DFT results

Ba2SiGeTe6 (P1) by r2SCAN → volume 38.1 Å³/atom